Relaxed structures from a DFT study of an ordered monolayer of the phosphonic acid C8H19O3P (R-PO(OH)2 → RPO3* + H2, R = octyl) on bare RuAl(110)

They can include metastable forms, forms that only their symmetry keeps from distorting, and reference structures, such as a clean host or a free molecule. Many lattices were held, and may come from another functional. Learned potentials proposed many of the starting structures, and made any amorphous part.

A slab (8 Al, 8 C, 17 H, 3 O, 1 P and 8 Ru atoms), relaxed in rev-vdW-DF2 with the first 8 atoms held:
45
Lattice="-2.9768 4.2098 0 -2.9768 -4.2098 0 0 0 36" pbc="T T F"
Ru -2.977 -2.105 1
Al -4.465 0 1
Al -1.488 0 1
Ru -2.977 2.105 1
Al -1.488 -2.105 3.105
Ru -2.977 0 3.105
Ru 0 0 3.105
Al -1.488 2.105 3.105
Ru -2.981 -2.121 5.223
Al -4.444 -0.003 5.206
Al -1.498 -0.006 5.195
Ru -2.981 2.115 5.242
Al -1.55 -2.103 7.292
Al -4.416 -2.021 7.309
Ru -5.929 0.026 7.307
Ru -2.903 0.042 7.292
O -2.287 1.496 8.872
O -1.704 -1.93 9.159
O -5.719 -0.293 9.494
P -3.239 2.49 9.7
H -1.072 1.256 11.144
H -3.617 0.92 11.384
C -3.126 1.912 11.395
C -1.678 1.798 11.893
H -4.209 -1.402 11.979
H -3.738 2.572 12.036
H -5.523 0.379 12.99
H -2.076 0.081 13.141
C -1.601 1.079 13.24
C -3.15 -3.304 13.754
H -2.678 -2.309 13.877
H -2.203 1.622 13.995
H -4.019 -0.552 14.861
H -3.547 3.357 14.948
C -0.104 0.145 15.078
C -4.638 -0.028 15.615
H -4.171 0.968 15.748
H -0.721 0.666 15.834
H -2.516 -1.473 16.736
H -2.068 2.422 16.799
C -4.58 -0.793 16.938
C -3.157 -0.956 17.47
H -5.202 -0.27 17.688
H -2.696 0.025 17.674
H -3.133 -1.537 18.406

A slab (8 Al, 8 C, 17 H, 3 O, 1 P and 8 Ru atoms), relaxed in rev-vdW-DF2 with the first 8 atoms held:
45
Lattice="-2.9768 4.2098 0 -2.9768 -4.2098 0 0 0 36" pbc="T T F"
Ru -2.977 -2.105 1
Al -4.465 0 1
Al -1.488 0 1
Ru -2.977 2.105 1
Al -1.488 -2.105 3.105
Ru -2.977 0 3.105
Ru 0 0 3.105
Al -1.488 2.105 3.105
Al -4.488 0.006 5.143
Al -1.474 -0.022 5.103
Ru -2.988 -2.093 5.322
Ru -2.954 2.089 5.299
Ru -2.958 -0.008 7.125
Ru -0.073 -0.006 7.196
Al -4.43 2.066 7.533
Al -4.427 -2.08 7.671
O -3.761 1.096 9.064
O -4.048 -1.459 9.412
O -0.14 0.069 9.383
P -4.615 -0.053 9.772
H -1.399 -1.828 11.229
C -4.326 0.232 11.523
H -3.241 0.07 11.655
H -2.837 -2.48 12.027
C -4.713 1.645 11.982
H -4.847 -0.55 12.104
H -1.179 -0.08 13.069
H -2.985 1.884 13.25
C -4.086 1.983 13.336
C -1.445 -0.826 13.845
H -2.538 -0.735 13.991
H -4.394 1.234 14.091
H -3.758 -2.541 14.919
H -2.61 3.634 14.998
C -0.726 -0.483 15.15
C -1.046 0.912 15.683
H -2.138 1.008 15.835
H -0.986 -1.236 15.918
H -2.21 -3.066 16.837
H -3.375 -0.801 16.791
C -3.301 -2.972 16.992
C -3.63 -1.581 17.528
H -4.706 -1.485 17.747
H -0.588 0.476 17.749
H -3.078 -1.359 18.455

A slab (8 Al, 8 C, 17 H, 3 O, 1 P and 8 Ru atoms), relaxed in rev-vdW-DF2 with the first 8 atoms held:
45
Lattice="-2.9768 4.2098 0 -2.9768 -4.2098 0 0 0 36" pbc="T T F"
Ru -2.977 -2.105 1
Al -4.465 0 1
Al -1.488 0 1
Ru -2.977 2.105 1
Al -1.488 -2.105 3.105
Ru -2.977 0 3.105
Ru 0 0 3.105
Al -1.488 2.105 3.105
Al -4.467 -0.002 5.15
Al -1.482 -0.023 5.168
Ru -3 -2.109 5.279
Ru -2.965 2.091 5.26
Ru -5.891 0.045 7.197
Ru -2.954 -0.019 7.237
Al -4.389 2.154 7.399
Al -1.596 2.092 7.519
O -2.161 -2.755 8.972
O -4.532 -2.005 9.39
O -2.647 -0.288 9.378
P -3.065 -1.707 9.772
H -5.705 0.023 11.123
C -2.731 -2.048 11.5
H -1.646 -1.871 11.611
C -3.081 -3.487 11.905
H -1.203 0.61 11.946
H -3.254 -1.303 12.123
H -2.524 2.422 12.929
C -5.421 0.353 13.245
H -4.322 0.459 13.156
C -2.777 3.151 13.724
H -0.893 -1.149 13.881
H -2.75 -3.127 14.02
H -2.128 0.631 14.746
H -3.931 -1.347 14.852
C -2.047 2.777 15.013
C -2.376 1.377 15.526
H -3.468 1.29 15.688
H -5.267 -0.691 15.799
H -1.75 -1.144 16.58
H -3.529 -3.104 16.655
C -1.643 1.022 16.82
C -1.984 -0.375 17.335
H -3.058 -0.46 17.568
H -1.89 1.774 17.593
H -1.421 -0.622 18.25

A slab (20 Al, 16 C, 34 H, 6 O, 2 P and 20 Ru atoms), relaxed in rev-vdW-DF2 with the first 20 atoms held:
98
Lattice="2.9768 8.4196 0 -5.9535 4.2098 0 0 0 36" pbc="T T F"
Ru -2.977 2.105 1
Ru 0 2.105 1
Al -4.465 4.21 1
Al -1.488 4.21 1
Al 1.488 4.21 1
Ru -2.977 6.315 1
Ru 0 6.315 1
Al -1.488 8.42 1
Al 1.488 8.42 1
Ru -2.977 10.524 1
Ru 0 0 3.105
Al -1.488 2.105 3.105
Ru -2.977 4.21 3.105
Ru 0 4.21 3.105
Al -4.465 6.315 3.105
Al -1.488 6.315 3.105
Al 1.488 6.315 3.105
Ru -2.977 8.42 3.105
Ru 0 8.42 3.105
Al -1.488 10.524 3.105
Ru -0.006 2.098 5.202
Al -4.445 4.212 5.161
Al -1.487 4.211 5.22
Al 1.467 4.208 5.154
Ru -2.964 6.322 5.217
Al -1.447 8.426 5.191
Al 1.449 8.411 5.193
Ru -2.978 10.523 5.24
Ru -2.977 2.119 5.272
Ru -0.007 6.3 5.283
Ru -5.927 4.278 7.183
Ru -3.004 8.359 7.175
Al -1.478 2.154 7.334
Ru 0.052 4.151 7.327
Ru -3.009 4.281 7.326
Al -4.463 6.313 7.299
Ru 0.004 8.432 7.347
Al -1.479 6.299 7.402
Al 1.565 6.343 7.389
Al -1.576 10.511 7.39
O 0.814 9.924 8.939
O -0.883 6.852 9.089
O 1.57 6.417 9.272
O -1.595 10.462 9.283
O -2.861 3.937 9.439
O -0.033 4.433 9.438
P -3.156 2.467 9.75
P 0.195 5.91 9.786
H -0.678 2.18 11.111
H 1.626 8.979 11.176
C -2.821 2.124 11.486
C -0.012 6.109 11.567
C -1.402 1.551 11.661
H -1.108 6.167 11.701
H -3.337 9.234 11.67
H 0.306 4.003 11.936
H 0.408 7.088 11.857
H -0.61 9.844 11.859
H -2.944 3.074 12.034
C 0.57 4.964 12.41
C -3.873 9.239 12.639
H -4.839 5.351 12.66
H -2.775 12.277 12.868
H -3.494 7.135 12.975
C -0.98 1.438 13.124
H -1.271 8.293 13.133
H -3.625 10.204 13.125
C -5.622 4.876 13.283
H 0.066 4.976 13.394
C -3.387 8.089 13.526
H -0.877 2.449 13.562
H 1.203 9.354 13.707
C -1.945 8.24 14.008
H -3.072 4.37 14.256
H -1.637 6.138 14.425
H 0.622 7.233 14.44
H -4.051 8.008 14.409
H -4.051 2.925 14.528
H -1.839 9.207 14.537
C -5.144 4.782 14.731
C -3.871 3.953 14.9
C -1.48 7.111 14.929
H -4.973 5.802 15.128
C -0.014 7.236 15.346
H 0.005 0.136 15.355
H 0.336 5.138 15.836
H -2.119 7.089 15.833
H 0.143 8.222 15.822
H -1.299 3.393 15.881
H -2.323 1.981 16.209
C -3.374 3.888 16.344
C 0.45 6.133 16.296
C -2.125 3.023 16.51
H 1.511 6.255 16.568
H -3.167 4.914 16.701
H -4.184 3.499 16.989
H -0.139 6.136 17.227
H -1.772 3.01 17.553

A slab (20 Al, 16 C, 34 H, 6 O, 2 P and 20 Ru atoms), relaxed in rev-vdW-DF2 with the first 20 atoms held:
98
Lattice="-8.9303 8.4196 0 -2.9768 -4.2098 0 0 0 36" pbc="T T F"
Ru -2.977 -2.105 1
Al -4.465 0 1
Al -1.488 0 1
Ru -8.93 2.105 1
Ru -5.954 2.105 1
Ru -2.977 2.105 1
Al -10.419 4.21 1
Al -7.442 4.21 1
Al -4.465 4.21 1
Ru -8.93 6.315 1
Al -4.465 -2.105 3.105
Al -1.488 -2.105 3.105
Ru -5.954 0 3.105
Ru -2.977 0 3.105
Ru 0 0 3.105
Al -7.442 2.105 3.105
Al -4.465 2.105 3.105
Ru -8.93 4.21 3.105
Ru -5.954 4.21 3.105
Al -7.442 6.315 3.105
Ru -2.984 -2.081 5.235
Al -7.436 0.006 5.178
Al -4.465 0.006 5.205
Al -1.458 0.007 5.24
Ru -8.953 2.105 5.217
Ru -5.955 2.099 5.202
Ru -2.989 2.099 5.239
Al -10.424 4.223 5.232
Al -7.443 4.189 5.156
Ru -8.895 6.307 5.256
Al -1.492 -2.046 7.199
Ru -5.969 4.26 7.229
Al -4.444 -2.173 7.288
Ru -5.921 -0.024 7.28
Al -7.413 2.039 7.279
Al -4.577 2.134 7.306
Ru -8.846 4.076 7.306
Ru -2.985 0.013 7.36
Ru -11.814 4.209 7.387
Al -7.442 6.271 7.453
O -5.2 -1.441 8.872
O -1.891 -2.461 8.979
O -8.446 6.831 9.011
O -4.667 2.17 9.189
O -2.84 0.402 9.542
O -8.879 4.35 9.493
P -3.235 1.865 9.723
P -9.421 5.759 9.687
H -6.018 0.342 10.598
H -0.709 -0.116 11.001
H -4.654 4.051 11.111
C -6.562 -0.207 11.387
C -3.128 2.532 11.388
C -9.639 6.165 11.427
H -10.695 5.92 11.631
H -5.05 -1.761 11.703
H -6.292 2.477 11.848
C -9.343 7.622 11.818
H -9.021 5.463 12.011
H -8.253 7.74 11.956
H -3.737 1.911 12.067
H -7.878 1.995 12.441
C -6.34 0.498 12.723
C -6.798 1.957 12.684
H -2.25 -0.36 12.846
H -3.616 -2.535 12.935
H -5.264 0.454 12.987
C -1.171 -0.418 13.093
H -6.53 4.688 13.13
H -6.87 -0.039 13.533
C -3.699 -3.309 13.722
H -1.079 -1.227 13.843
H -8.099 4.18 13.767
C -6.539 2.702 13.992
C -7.011 4.154 13.973
H -2.678 -3.424 14.136
H -5.455 2.674 14.219
H -2.69 1.495 14.376
H -9.757 2.683 14.398
H -4.087 -0.735 14.61
C -1.674 1.399 14.809
H -7.033 2.168 14.827
H -8.308 6.396 15.158
C -6.728 4.898 15.278
C -7.211 6.348 15.255
C -4.245 -1.471 15.42
H -5.641 4.868 15.482
H -1.76 0.636 15.606
H -3.267 -1.575 15.93
H -6.255 -0.836 15.888
H -7.207 4.358 16.116
H -4.76 1.19 16.166
H -9.908 2.68 16.172
C -5.278 -0.915 16.402
C -4.889 0.448 16.971
H -5.428 -1.636 17.226
H -3.937 0.389 17.523
H -5.654 0.835 17.663

A slab (20 Al, 16 C, 34 H, 6 O, 2 P and 20 Ru atoms), relaxed in rev-vdW-DF2 with the first 20 atoms held:
98
Lattice="-8.9303 8.4196 0 -2.9768 -4.2098 0 0 0 36" pbc="T T F"
Ru -2.977 -2.105 1
Al -4.465 0 1
Al -1.488 0 1
Ru -8.93 2.105 1
Ru -5.954 2.105 1
Ru -2.977 2.105 1
Al -10.419 4.21 1
Al -7.442 4.21 1
Al -4.465 4.21 1
Ru -8.93 6.315 1
Al -4.465 -2.105 3.105
Al -1.488 -2.105 3.105
Ru -5.954 0 3.105
Ru -2.977 0 3.105
Ru 0 0 3.105
Al -7.442 2.105 3.105
Al -4.465 2.105 3.105
Ru -8.93 4.21 3.105
Ru -5.954 4.21 3.105
Al -7.442 6.315 3.105
Ru -2.967 -2.133 5.229
Al -7.441 0.025 5.151
Al -4.466 -0.011 5.236
Al -1.528 -0.012 5.226
Ru -8.935 2.112 5.218
Ru -5.933 2.105 5.218
Ru -3.017 2.116 5.25
Al -10.408 4.203 5.196
Al -7.445 4.202 5.187
Ru -8.909 6.32 5.245
Al -4.468 -2.184 7.168
Ru -5.908 4.18 7.235
Al -1.518 -2.068 7.295
Ru -6.054 0.142 7.314
Al -7.461 2.201 7.292
Ru -8.965 4.238 7.288
Ru -8.937 8.386 7.314
Ru -3.069 -0.014 7.379
Al -4.452 2.136 7.45
Al -7.322 6.276 7.394
O -4.015 -1.687 8.911
O -9.771 5.645 8.939
O -3.402 1.585 9.012
O -7.344 6.256 9.286
O -9.169 8.063 9.44
O -5.981 -0.141 9.509
P -5.405 -1.539 9.658
P -8.786 6.61 9.74
H -1.696 1.193 11.331
C -5.09 -1.994 11.364
H -3.196 -0.946 11.43
C -8.948 6.243 11.492
H -8.703 5.173 11.614
H -10.01 6.371 11.768
H -3.08 2.177 11.895
H -9.975 2.857 11.941
C -4.12 -1.012 12.035
H -4.567 -0.002 12.026
H -11.316 3.97 12.247
C -8.026 7.123 12.345
H -3.28 -2.405 13.469
C -3.782 -1.416 13.47
H -1.949 -0.269 13.642
C -8.013 6.716 13.818
H -7.673 5.666 13.903
H -4.719 -1.554 14.041
C -2.903 -0.394 14.191
H -3.401 0.594 14.16
H -9.069 3.406 14.243
H -9.043 6.737 14.222
H -10.45 4.45 14.596
C -10.092 3.404 14.668
C -2.615 -0.764 15.646
H -2.093 -1.741 15.683
H -0.816 0.422 15.879
C -10.029 2.993 16.138
H -3.573 -0.916 16.178
H -6.653 6.173 16.215
H -2.302 1.262 16.333
C -1.787 0.283 16.391
H -8.079 7.159 16.55
H -8.151 3.97 16.594
H -9.577 4.965 16.898
C -9.183 3.934 16.994
H -1.014 -1.037 17.92
C -1.542 -0.067 17.86
H -2.742 -3.035 18.12
H -2.513 -0.221 18.364
C -9.141 3.547 18.473
C -3.718 -3.208 18.602
H -4.257 -2.246 18.607
H -8.723 2.529 18.571
H -10.174 3.491 18.862
H -7.281 4.575 18.97
C -8.326 4.525 19.318
H -8.743 5.544 19.252
H -3.532 -3.492 19.649
H -8.314 4.237 20.38

A slab (20 Al, 16 C, 34 H, 6 O, 2 P and 20 Ru atoms), relaxed in rev-vdW-DF2 with the first 20 atoms held:
98
Lattice="-8.9303 8.4196 0 -2.9768 -4.2098 0 0 0 36" pbc="T T F"
Ru -2.977 -2.105 1
Al -4.465 0 1
Al -1.488 0 1
Ru -8.93 2.105 1
Ru -5.954 2.105 1
Ru -2.977 2.105 1
Al -10.419 4.21 1
Al -7.442 4.21 1
Al -4.465 4.21 1
Ru -8.93 6.315 1
Al -4.465 -2.105 3.105
Al -1.488 -2.105 3.105
Ru -5.954 0 3.105
Ru -2.977 0 3.105
Ru 0 0 3.105
Al -7.442 2.105 3.105
Al -4.465 2.105 3.105
Ru -8.93 4.21 3.105
Ru -5.954 4.21 3.105
Al -7.442 6.315 3.105
Al -7.495 4.175 5.108
Ru -2.91 -2.099 5.214
Al -7.433 0.009 5.209
Al -4.482 -0.015 5.226
Al -1.475 0.025 5.165
Ru -2.976 2.109 5.21
Al -10.414 4.175 5.184
Ru -8.948 2.05 5.254
Ru -5.932 2.104 5.343
Ru -8.978 6.319 5.264
Ru -3.007 -4.034 7.248
Ru -4.387 -1.938 7.292
Ru -2.939 0.077 7.295
Al -4.288 2.177 7.325
Ru -8.883 4.316 7.269
Ru -6.25 4.271 7.255
Al -7.448 6.509 7.386
Al -7.51 2.012 7.462
Al -1.462 -2.039 7.726
O -4.849 3.268 8.693
O -6.808 1.335 9.063
O -1.139 -1.412 9.451
P -7.087 -0.018 9.745
Al -4.609 -2.002 9.764
O -5.834 -0.738 10.252
O -2.112 0.69 10.601
P -1.901 -0.836 10.671
H -6.153 4.881 10.66
O -3.261 -1.534 10.861
H -5.748 2.308 11.026
C -5.259 4.409 11.111
H -9.586 5.119 11.477
H -7.796 0.93 11.812
C -5.611 3.079 11.803
H -8.791 7.548 11.854
C -0.877 -1.231 12.097
H -4.808 0.51 12.339
H -6.594 3.195 12.294
H -3.566 2.678 12.405
C -9.808 5.685 12.403
H -10.826 5.391 12.713
C -4.581 2.596 12.828
H -1.237 -0.648 12.962
H -8.807 3.18 13
H -7.778 5.493 13.139
C -4.821 1.145 13.245
C -8.808 5.29 13.491
H -3.893 -1.447 13.609
H -5.832 1.038 13.685
H -4.601 3.258 13.715
H -2.77 0.796 13.805
C -8.937 3.821 13.897
C -3.777 0.62 14.23
H -9.967 3.634 14.255
H -8.957 5.927 14.384
H -8.05 1.281 14.526
C -3.946 -0.866 14.551
H -6.91 3.553 14.614
H -3.024 -3.484 14.922
H -4.96 -1.04 14.959
C -7.944 3.395 14.977
H -1.894 -1.212 15.141
H -3.814 1.207 15.169
C -8.112 1.941 15.415
C -2.909 -1.396 15.542
C -3.077 -2.884 15.847
H -9.13 1.796 15.826
H -8.058 4.057 15.858
H -6.063 1.628 16.025
H -4.22 3.565 16.026
H -4.056 -3.086 16.311
C -7.075 1.492 16.446
H -2.97 -0.815 16.481
H -11.227 5.167 16.531
C -7.26 0.041 16.887
H -7.13 2.158 17.327
H -5.269 4.1 17.356
H -6.491 -0.265 17.613
